DFT results

Formula  Theory  Remark  Effective work function [eV]
Ba3Sr on amorphous ZrO2  r2SCAN  a learned potential made the glass; this method failed a lab check: effective work function on HfO₂  3.568
TaTl deposited on HfO2  r2SCAN  a learned potential made the glass; this method failed a lab check: effective work function on HfO₂  3.978
Pt3Tl deposited on Al2O3  r2SCAN  a learned potential made the glass; this method failed a lab check: effective work function on HfO₂  4.721
Zn3Al deposited on ZrO2  r2SCAN  a learned potential made the glass; this method failed a lab check: effective work function on HfO₂  3.734
CaSc deposited on HfO2  r2SCAN  a learned potential made the glass; this method failed a lab check: effective work function on HfO₂  3.315
crystalline Hf3V deposited on Al2O3, with 4.5 interfacial O atoms per nm²  r2SCAN  a learned potential made the glass; this method failed its lab check  3.479
AlTi deposited on ZrO2  r2SCAN  a learned potential made the glass; this method failed a lab check: effective work function on HfO₂  3.783
Pd3Ni deposited on ZrO2  r2SCAN  a learned potential made the glass; this method failed a lab check: effective work function on HfO₂  4.842